Computed values

When interstitial Ru in β-MoSi2 (P6222) is calculated with HSE06 (remark: a lower state may be missing; this method missed its lab check), the most positive stable charge is 0.00 e and the q$_{min}$ (lowest stable charge state) is -2 e. We ran DD-RSH-CAM on a Na interstitial in 2H-tungsten diselenide (remark: a lower state may be missing; this method missed its lab check) and found that its most positive stable charge is 1 e and its q$_{min}$ (lowest stable charge state) is 0.00 e.